1. Co<sub>4</sub>Pd<sub>5</sub> (#139): r2SCAN density of states N(E) averaged over approximately E<sub>F</sub> ± 0.2 eV 0.717 states/eV per atom, spin polarization P close to the Fermi level -51.77 %, largest local spin magnetic moment μ<sub>spin</sub> 2.089 μB